{"compound": "a-SiO₂ (4.1 OH/nm²)", "system": "reaction [C4H10O2Si]H* + MoO2Cl2 → [C4H10O2Si]MoO2Cl* + HCl at a full inhibitor layer of butyltrihydroxysilane (bound by Si(nBu)(OH)3 + H* → SiC4H11O2* + H2O; 2.8 per nm²), less one molecule per cell,, lateral cell area 1.45 nm², under 10 Pa of gas", "method": "transition-state theory on optB88-vdW//r2SCAN+rVV10", "remark": "not checked against measurements; an unconfirmed saddle; one patch of a glass that a learned potential made; the slab has a lower form; with estimated vibrations", "log10 of the rate constant of the reaction from the adsorbed state in s⁻¹ (400 °C)": 8.1}
{"compound": "cubic Y₂O₃", "space_group": "Ia3̄", "system": "Si substitutional on Y, charge +1, C2 symmetry, local vibrational mode: the highest of 4", "method": "RPBE at r2SCAN's lattice", "remark": "its lab check passed, but had no case like this", "harmonic wavenumber [cm-1]": 756}
{"compound": "a 4-atom Cu cluster on Ge(100)-(2×1), with one H on each dimer atom", "system": "lowest form found, unreacted with the surface", "method": "PBEsol", "remark": "the same calculation in r2SCAN+rVV10 missed its lab check; may include a change of the surface itself; rests on an intact structure that is metastable against reacting with the surface; the flat form isn't level", "energy per atom relative to the bulk metal [eV]": 1.27, "binding energy per atom against free atoms (positive if bound) [eV]": 2.81, "energy to split into adsorbed clusters of 2 and 2 atoms [eV]": 1.12}
{"compound": "clean amorphous InGaZnO₄ surface", "method": "r2SCAN ΔSCF on r2SCAN+rVV10 geometries", "remark": "its lab check passed, but had no case like this; one small patch, and a learned potential made the glass", "core-level O 1s binding energy (interior line, about 5 Å deep, from the vacuum level, calibrated to one measured line) [eV]": 536.04}
{"compound": "cluster of 4 Nb atoms on W(110)", "system": "unreacted adsorbed state", "method": "PBEsol", "remark": "the same calculation in r2SCAN+rVV10 missed its lab check", "energy of the heaped or upright form less the flat-lying form [eV]": 2.63}
{"compound": "the aqueous conversion of [Al(C6H8N3O2)(H2O)3]²⁺ (octahedral, singlet, ligand bound by 1 amine N, 1 carboxyl O and 1 ring N, protonated at ring N) to [Al(C6H9N3O2)(OH)(H2O)3]²⁺ (octahedral, singlet, ligand bound by 1 carboxyl O and 1 ring N, protonated at amine N and ring N)", "system": "balanced by liquid water; ligand, in any protonation state: L-histidinate", "method": "ωB97M-V/SMD//B3LYP-D4 with no outer waters", "remark": "not checked against measurements", "standard Gibbs energy change at 25 °C [kJ/mol]": 11.5}
{"compound": "Se-site Cr in free-standing 2H-MoSe₂ single layer", "method": "dielectric-dependent range-separated hybrid r2SCAN", "remark": "such values missed their lab check", "transition level above valence band (+1/0) [eV]": 0.62, "transition level below conduction band (+1/0) [eV]": 1.81, "transition level relative to the vacuum level (+1/0) [eV]": -5.36, "transition level above valence band (0/-1) [eV]": 1.49, "transition level below conduction band (0/-1) [eV]": 0.95, "transition level relative to the vacuum level (0/-1) [eV]": -4.50}
{"compound": "elementary step HI(ads) + Cl(ads) → HCl(ads) + I(ads) on Co(0001)", "method": "harmonic transition-state theory on RPBE//rev-vdW-DF2", "log10 of the forward rate constant in s⁻¹ (200 °C, per site at unit coverages)": 11.9, "log10 of the forward rate constant in s⁻¹ (300 °C, per site at unit coverages)": 11.9, "log10 of the forward rate constant in s⁻¹ (400 °C, per site at unit coverages)": 12.0, "log10 of the backward rate constant in s⁻¹ (300 °C, per site at unit coverages)": 7.1}
{"compound": "scandium–iodine neutral-atom pair in isolation", "system": "in the lowest electronic state located", "method": "scalar-relativistic r2SCAN", "highest occupied orbital energy (1.2 Å apart) [eV]": -3.27, "highest occupied orbital energy (1.3 Å apart) [eV]": -3.37, "highest occupied orbital energy (1.4 Å apart) [eV]": -3.68, "highest occupied orbital energy (1.5 Å apart) [eV]": -3.32, "highest occupied orbital energy (1.6 Å apart) [eV]": -2.87, "highest occupied orbital energy (1.8 Å apart) [eV]": -3.58}
{"compound": "reaction AlH2(iPr-amd)* → AlH(iPr-amd)* + H* on Cu(111)", "system": "iPr-amd: N,N'-diisopropylacetamidinate", "method": "harmonic transition-state theory on rev-vdW-DF2", "remark": "this method missed its lab check on barriers", "log10 of the forward rate constant in s⁻¹ (200 °C)": 13.0, "log10 of the forward rate constant in s⁻¹ (300 °C)": 13.1, "log10 of the forward rate constant in s⁻¹ (400 °C)": 13.1, "log10 of the backward rate constant in s⁻¹ (300 °C, per site at unit coverages)": 10.6, "log10 of the reaction probability per collision from the gas (300 °C)": 0.0}
{"compound": "TiN(100) (clean surface)", "system": "C atom (in C9H24HfN3; bonded to 3 H and N; one of 3 alike) of the adsorbed product of the step Hf(NEtMe)4 → Hf(NEtMe)3* + NEtMe*, areal coverage of 0.86 per square nanometer", "method": "r2SCAN+rVV10", "remark": "the product may have lower forms", "shortest bond length C-H [Å]": 1.09, "longest bond length C-H [Å]": 1.10, "bond length C-N [Å]": 1.47, "height above the adsorbate-free surface's top heavy atom [Å]": 2.8}
{"compound": "amorphous oxide with a metal composition of In:Ga:Zn = 4:1:1", "system": "O atom (bonded to 2 In and 2 Zn; 3.96 Å from the defect) at interstitial H (charge +1; as a hydroxyl; nearest metals Zn at 2.5 Å, In at 2.6 Å, Ga at 2.6 Å, In at 2.7 Å and In at 3.0 Å)", "method": "LAK on r2SCAN geometries", "remark": "such values missed their lab check; a learned potential made the glass", "quadrupole coupling C_Q of ¹⁷O [MHz]": -2.20}
{"compound": "unsupported (112) nanosheet comprising 5 cationic layers of t-ZrO₂ (P42/nmc)", "system": "indexed with a = 3.6 Å, b = 3.6 Å, c = 5.2 Å, no adsorbates, symmetry imposed", "method": "one-shot HSE06 on r2SCAN+rVV10 orbitals and geometries", "remark": "not checked against measurements", "energy of the crystal that it was cut from relative to the bulk monoclinic (P21/c) phase [meV per cation]": 96.6}
{"compound": "Au1 Cu3", "space_group": "Pm3̄m", "system": "1/2[11̄0](111) slip, cut at d = 2.19 Å, in-plane biaxial strain ε∥ = −2% (tension positive)", "method": "PBEsol on r2SCAN geometries", "remark": "not checked against measurements", "unstable stacking fault energy (relaxed only along the normal) [mJ/m²]": 495, "fault energy after the whole slip (relaxed only along the normal) [mJ/m²]": 123}
{"compound": "rock salt-type AlN:Yb (16.7% of cations)", "system": "no applied stress, one SQS realization with cell contents Al₄₀Yb₈N₄₈", "method": "HSE06 on r2SCAN+rVV10 geometries", "remark": "not checked against measurements; 4f levels left out", "highest filled level relative to the wurtzite phase's (aligned at the anions) [eV]": 1.20, "lowest empty level relative to the wurtzite phase's (aligned at the anions) [eV]": -0.32}
{"compound": "the gas-phase reaction TiEt4 + H2S → TiEt3(SH) + C2H6", "method": "transition-state theory on ωB97M-V//PBE0-D3(BJ)", "remark": "not checked against measurements; the barrier from the reactants' complex may be much higher", "log10 of the rate per molecule in s⁻¹ under 100 Pa of the co-reactant (200 °C)": -3.1, "log10 of the rate per molecule in s⁻¹ under 100 Pa of the co-reactant (300 °C)": -2.3, "log10 of the rate per molecule in s⁻¹ under 100 Pa of the co-reactant (400 °C)": -1.8}